Simulation summary

When a recoiling O atom in HfO2 (monoclinic baddeleyite structure, axes a < b < c, β = 99°, bonded to 3 Hf, 192-atom cell at 0 K, kicked along [1 -0.98 0.34], 17° from pointing at a bonded neighbour, on a line that passes 0.6 Å from the Hf atom 2.0 Å ahead) is calculated with r2SCAN molecular dynamics, the maximum PKA displacement at a recoil energy of 35.7 eV is 2.67 Å.